Simulation summary

TiWB2 (Pmc21), (010) surface, 4.5 Å film by PBEsol+DMFT -> largest lasting magnetic moment of any d shell in the paramagnetic regime 0.072 Bohr magnetons, largest instantaneous d-shell magnetic moment 1.556 Bohr magnetons, effective mass enhancement 1.041
triclinic Mo4ReS5Se5 (P1, no. 1), As replacing Se (site 4 of 5), substitution level 1/10 by PBEsol+DMFT -> largest lasting magnetic moment of any d shell in the paramagnetic regime 0.068 Bohr magnetons, largest instantaneous d-shell magnetic moment 1.757 Bohr magnetons
cubic MnAl (Pm-3m, no. 221), Be replacing Al, substitution level 1/16 by PBEsol+DMFT -> largest lasting magnetic moment of any d shell in the paramagnetic regime 2.592 Bohr magnetons, largest instantaneous d-shell magnetic moment 2.981 Bohr magnetons
MgTi2Nb (P4/mmm) by PBEsol+DMFT -> largest lasting magnetic moment of any d shell in the paramagnetic regime 0.237 Bohr magnetons, largest instantaneous d-shell magnetic moment 1.763 Bohr magnetons